Calculated properties

- Y₄InGaN₂ (space group P-6m2): DFT-HSE06 density of states N(E) averaged over approximately EF ± 0.2 eV 0.436 states/eV per atom